Calculated properties

We ran r2SCAN with half a core hole on an O atom (neighbours Zn at 1.98 Å (which has 4 O), In at 2.05 Å (4 O), In at 2.07 Å (5 O); 2.35 Å from the defect) at an O vacancy (charge +2; the missing O was bonded to 2 In and 2 Zn; nearest metals In at 2.4 Å, In at 2.5 Å, Zn at 2.6 Å, Zn at 2.6 Å and Zn at 3.4 Å) in a-In-Zn-O (cation ratio In:Zn = 1:5) (1 eV broadening, energies calibrated against the measured ZnO peak) (remark: not checked against measurements; a learned potential made the glass) and found that its cross section at the 1st of 3 maxima in the O K-edge NEXAFS spectrum is 1.09 Mb, its peak absorption cross section at the oxygen K edge (2nd peak out of 3) is 0.80 Mb and its O K-edge XAS peak height (absolute cross section, 3rd of 3 peaks) is 0.69 Mb.
We ran r2SCAN ΔSCF on r2SCAN+rVV10 geometries on a surface O atom (bonded to 2 Al, and to C of the adsorbate; 0.4 Å above the adsorbate-free surface's top heavy atom) beside intact adsorbed dicobalt hexacarbonyl tert-butylacetylene on clean (0001)-oriented α-Al2O3 surface (adsorbate coverage of 0.73 per nm²) (remark: its lab check passed, but had no case like this; a bond of the surface opens) and found that its BE(O 1s) relative to E_vac of the surface prior to adsorption (single-line experimental calibration) is 537.92 eV, its O 1s core-level shift with respect to the substrate line is 2.58 eV, its initial-state contribution to the O 1s core-level shift relative to the substrate peak is 2.82 eV and its final-state (screening) contribution to the O 1s binding energy shift from the substrate line is -0.24 eV.
We ran r²SCAN on near-interfacial oxygen vacancy in the HfO2/GaN(0001) system (2.1 Å deep in a-HfO2 on N-face GaN (000-1), interface 2, 3 Hf neighbours) (remark: one site in one model; shallow levels aren't counted; a lower structure may be missing) and found that its stable charge state q at EF = EV (GaN) is 2 e and its stable charge state for the Fermi level at the GaN conduction band minimum is 0.00 e.
We ran DD-RSH-CAM on a potassium-for-zinc substitution in inverse spinel zinc orthostannate [P4_122] (4c Wyckoff site, 4 O neighbors, mean distance 1.99 Å) (remark: a lower state may be missing; a charge may not be stable; this method missed its lab check on levels) and found that its zero-phonon line for electron capture in charge state 0 is 2.93 eV, its relaxation energy for electron capture in charge state 0 is 1.16 eV, its average vibrational quantum for electron capture by a centre of charge 0 is 57 meV, its lower bound on the Huang–Rhys factor S for electron capture in charge state 0 is 20.4, its classical barrier for nonradiative electron capture in the 0 charge state is 0.67 eV and its luminescence band maximum for radiative capture of an electron by the defect with charge 0 is 1.77 eV.